First-principles data

Calculations on AgHg2InS3Se [Cm, #8] with mBEEF yield a formation energy referenced to the I-42m phases of AgHg2InS4 and AgHg2InSe4 of 2.420 meV atom⁻¹.